Computed values

Task: estimate the DFT (r2SCAN) result for orthorhombic TiTa2B4 (Immm, orthorhombic).
Answer: length of lattice vector a 3.099 Å, b 3.269 Å and length of lattice vector c 13.94 Å

Task: estimate the DFT (PBEsol) result for Si substituting for Ge in PuGe3 (Pm-3m) (16.7% Si) (remark: not the ground state).
Answer: length of lattice vector a 4.153 Å, mean dopant-site bond length (CN = 12) 2.936 Å and atomic volume change ΔΩ/Ω_0 -2.158 %

Q: What does r2SCAN+D3(BJ) give for a Re-for-Ge substitution in tetragonal germanium disulfide (GeS2) (P42/nmc, tetragonal) (1 in 8)?
A: The length of lattice vector a is 3.507 Å, the length of lattice vector c is 10.87 Å, the mean dopant-site bond length (CN = 4) is 2.204 Å and the atomic volume change ΔΩ/Ω_0 is 0.543 %.

Task: estimate the DFT (r2SCAN) result for an Au-for-Pt substitution (next to 5 Ag and 3 Pt) in orthorhombic Sr2Pt5Ag5 (Pmmm, orthorhombic) (1 in 10).
Answer: length of lattice vector a 4.514 Å, b 5.535 Å, length of lattice vector c 9.589 Å, mean dopant-site bond length (CN = 8) 2.793 Å and atomic volume change ΔΩ/Ω_0 0.789 %

Q: What does DFT (r2SCAN) give for rhombohedral BaCuZn2 (R3m, rhombohedral)?
A: The length of lattice vector a is 4.345 Å, the length of lattice vector c is 17.27 Å, the crystallographic density D_x is 5.852 g/cm3, the mean distance to the closest neighbouring atom is 2.701 Å and the minimum atomic pair distance r_min is 2.518 Å.

Task: estimate the DFT (r2SCAN) result for rhombohedral NbW7 (R-3m, rhombohedral).
Answer: length of lattice vector a 9.002 Å and length of lattice vector c 11.02 Å

Task: estimate the DFT (r2SCAN) result for a Ge-for-Bi substitution in a sheet of SrBiSe2F (1 in 4) (remark: doubtful: the cells may differ in a second way, such as a distortion that only some of them made, so their differences needn't come from the stated change).
Answer: length of lattice vector a 4.140 Å, distance between the outermost atomic planes 11.68 Å and relative change in area per atom 0.358 %

Task: estimate the rVV10 result for an As-for-S substitution (site 1 of 4) in trigonal Bi5SbS4Te5 (P3m1, trigonal) (1 in 12).
Answer: length of lattice vector a 4.292 Å, length of lattice vector c 29.46 Å, mean dopant-site bond length (CN = 3) 2.905 Å and atomic volume change ΔΩ/Ω_0 -0.389 %